r2SCAN molecular dynamics run on AlN (0001) bearing three F atoms for each four Al atoms of the top layer, recoil ejection of Al from the surface, one trajectory following a 18.23 eV push of Al directly away from the surface along its normal, 3 Al-N and 2 Al-F bonds holding it, 1.69 Å beneath the uppermost atom, 1.00 nm² cell at 0 K finished: kinetic energy of the Al along the normal (at 41.78 fs) = 5.97 eV, kinetic energy of the Al along the normal (at 48.82 fs) = 4.92 eV, kinetic energy of the Al along the normal (at 58.16 fs) = 3.80 eV, kinetic energy of the Al along the normal (at 68.61 fs) = 2.97 eV, kinetic energy of the Al along the normal (at 80 fs) = 2.61 eV
r2SCAN molecular dynamics run on initially bare Al(110), then modified (added O: 8.9 per nm²), recoil ejection of Al from the surface, kick along the outward normal to the Al atom, which has 2 Al-Al and 4 Al-O bonds to the surface and lies 0.49 Å below the highest atom, 0.90 nm² cell at 0 K, one trajectory after a recoil of 15.51 eV finished: kinetic energy of the Al along the normal (at 46.45 fs) = 3.80 eV, kinetic energy of the Al along the normal (at 55.45 fs) = 3.06 eV, kinetic energy of the Al along the normal (at 67.5 fs) = 2.44 eV, kinetic energy of the Al along the normal (at 80.78 fs) = 2.07 eV, kinetic energy of the Al along the normal (at 92.54 fs) = 1.88 eV